Simulation summary

At the DFT-r2SCAN level, Cs4Mn3F13 (space group P4/mmm, No. 123) shows a calculated density of 4.44 g/cm^3, an E_compound − E_competing phases of 52 meV per atom, a crystal binding energy relative to isolated atoms of 4.16 eV per atom and a total DOS at the Fermi energy of 0.09 per eV per atom.

At the r2SCAN+rVV10 level, pyrite-type SiP2 (space group Pa-3, No. 205) shows a calculated density of 3.20 g/cm^3, an E_compound − E_competing phases of -57 meV per atom, a crystal binding energy relative to isolated atoms of 4.14 eV per atom and a total DOS at the Fermi energy of 0.12 per eV per atom.

According to DFT-r2SCAN, ZrMn2Fe3P3 (space group Amm2, No. 38) has a calculated density of 6.47 g/cm^3, an E_compound − E_competing phases of 74 meV per atom, a crystal binding energy relative to isolated atoms of 4.66 eV per atom and a total DOS at the Fermi energy of 0.61 per eV per atom.

According to DFT-r2SCAN, GdIr2Ge2 (space group I4/mmm, No. 139) has a calculated density of 12.89 g/cm^3, an E_compound − E_competing phases of -19 meV per atom, a crystal binding energy relative to isolated atoms of 6.03 eV per atom and a total DOS at the Fermi energy of 0.34 per eV per atom.

At the DFT-r2SCAN level, CsNi2Se2 (space group Cmmm) shows a calculated density of 5.77 g/cm^3, an E_compound − E_competing phases of 75 meV per atom, a crystal binding energy relative to isolated atoms of 3.64 eV per atom and a total DOS at the Fermi energy of 0.55 per eV per atom.

According to DFT-PBE, Ta2Os3Ir3 (space group Cmmm, No. 65) has a calculated density of 20.73 g/cm^3, an E_compound − E_competing phases of -12 meV per atom, a crystal binding energy relative to isolated atoms of 8.36 eV per atom and a total DOS at the Fermi energy of 0.72 per eV per atom.

At the r2SCAN+U level, CsMnVO4 (space group F-43m, No. 216) shows a calculated density of 3.27 g/cm^3 and an E_compound − E_competing phases of 31 meV per atom.

According to DFT-PBE, SmZn2Ge2 (space group I4/mmm, No. 139) has a calculated density of 7.29 g/cm^3, an E_compound − E_competing phases of 49 meV per atom and a total DOS at the Fermi energy of 0.37 per eV per atom.

At the DFT-PBE level, CaRuO3 (space group Pnma, No. 62) shows a calculated density of 5.41 g/cm^3, an E_compound − E_competing phases of -11 meV per atom, a crystal binding energy relative to isolated atoms of 5.43 eV per atom and a total DOS at the Fermi energy of 0.49 per eV per atom.

At the r2SCAN+rVV10 level, SrIBr (space group Pnma) shows a calculated density of 4.93 g/cm^3, an E_compound − E_competing phases of -30 meV per atom and a crystal binding energy relative to isolated atoms of 3.84 eV per atom.

According to DFT-r2SCAN, ScRh2Cu (space group Fm-3m, No. 225) has a calculated density of 9.04 g/cm^3, an E_compound − E_competing phases of 78 meV per atom, a crystal binding energy relative to isolated atoms of 5.21 eV per atom and a total DOS at the Fermi energy of 1.01 per eV per atom.

At the DFT-r2SCAN level, K7LiSi8 (space group Pa-3, No. 205) shows a calculated density of 1.72 g/cm^3, an E_compound − E_competing phases of -16 meV per atom and a crystal binding energy relative to isolated atoms of 2.98 eV per atom.

According to DFT-r2SCAN, RbNa2Au3Sb2 (space group R-3m) has a calculated density of 7.32 g/cm^3, an E_compound − E_competing phases of -17 meV per atom and a crystal binding energy relative to isolated atoms of 2.77 eV per atom.

At the DFT-r2SCAN level, LuIrIn5 (space group I4mm, No. 107) (NM calculation) shows a calculated density of 9.74 g/cm^3, a crystal binding energy relative to isolated atoms of 3.68 eV per atom and a total DOS at the Fermi energy of 0.455 per eV per atom.

According to DFT-PBEsol, Ba2CuZrO5 (space group P4/mmm, No. 123) has a calculated density of 6.33 g/cm^3 and a total DOS at the Fermi energy of 0.10 per eV per atom.

According to DFT-r2SCAN, B-Ta2O5 has a calculated density of 8.75 g/cm^3, an E_compound − E_competing phases of -112 meV per atom and a crystal binding energy relative to isolated atoms of 7.39 eV per atom. Experiment gives Ta2O5 (phase not stated) a density of 7.8 g/cm³ and a cohesive energy of 7.16 eV per atom (atomization enthalpy at 298 K, from measured heats, thermochemical cycle).